A neutral Zr vacancy defect (site 2 of 2) in Zr2TiGeO8 (space group Cmm2, No. 35) (24-atom cell, from the pure elements) was studied in LDA (remark: doubtful: it includes the strain energy of another functional's geometry), where its ΔEf equals 16.61 eV.

Within PET-MAD-S 1.6 (machine-learned potential), the (010) surface of CaAgSb (space group Pnma) (4.6 Å film) is found to have a surface formation energy of 0.83 J m⁻².

A sheet of Hf3PtS4Te4 (space group P2/m) (1 layer) was studied in r2SCAN+D3(BJ)-ATM, where its E_f equals -0.97 eV/atom.

Within HSE06, a Sc-on-Y substitution in Y2Pd9Te (space group P4/mmm, No. 123) (1 in 4) (remark: doubtful: it includes the strain energy of another functional's geometry) is found to have a substitution energy E_sub of 0.07 eV.